Simulation summary

Within r²SCAN, SrZn5 (Cmcm) is found to have a ΔEf of -0.3 eV/atom.
Within r²SCAN, MgHf2Zr3 (P4/mmm) is found to have a ΔEf of 0.0 eV/atom.
Mn5PdS8 (F-43m) was studied in r²SCAN, where its ΔEf equals -0.8 eV/atom.
Within r²SCAN, Cs2Rb3KF6 (C2/m) is found to have a ΔEf of -2.9 eV/atom.
Within r²SCAN, Mg3Ag5 (P4/mmm) is found to have a ΔEf of -0.2 eV/atom.
Within r²SCAN, Tm2Ni3B6 (Cmmm) is found to have a ΔEf of -0.7 eV/atom.
La5In4Ge (P4/mmm) was studied in r²SCAN, where its ΔEf equals -0.7 eV/atom.
RhAuSb6 (C2/m) was studied in r²SCAN+rVV10, where its ΔEf equals -0.2 eV/atom.